Simulation summary

monoclinic ZrO2 (P21/c), C on O's site next to Ge on Zr's site, charge +4, at a 3-fold site of O, C1 symmetry
functional: HSE06 at r2SCAN's lattice
average distance between the defect C atom and 2 neighboring O atoms: 1.263 Å